Computed values

Formula	Symmetry	Method	Formation enthalpy [eV atom⁻¹]
rhombohedral Mg4Rh2NiAu	R-3m	SevenNet-0 (machine-learned potential)	-0.48